Computed values

crystal & symmetry & system & functional & remark & result \\
\hline
Mg4SeTe3 & P-4m2 & Cl substituting for Se, 1 in 4 & LAK & doubtful & net spin magnetic moment per cell 0.161 μB; maximum atom-resolved spin moment 0.005 μB \\
AlGaInSb$_{3}$ & P3m1, #156 & (11$\bar{2}$0) surface, 6.7 Å thick film & DFT (PBEsol) & - & surface formation energy 0.5 J/m^2 \\